CaOCl (space group C2/m)
functional: DFT (LDA)
remark: doubtful
conduction-band effective mass: 1.36 m₀

FeTaTe3 (space group No. 11), freestanding sheet, number of layers: 2
functional: PBEsol+DMFT
largest persistent d-electron local moment in the paramagnet: 1.898 μ_B
largest instantaneous d-electron local moment: 2.351 μ_B

Au8Al3 (space group R-3c), Ge substituting for Al (site 3 of 3), 1 in 12
functional: SevenNet-l3i5 (machine-learned potential)
ΔE_sub: 1.14 eV

CuInMgTe3 (space group No. 8), point defect Ga_In, 1 in every 6 substituted
functional: mTASK
calculated max. energy gap near E_F: 1.244 eV
calculated HOMO-LUMO energy gap ΔE_HL: 1.244 eV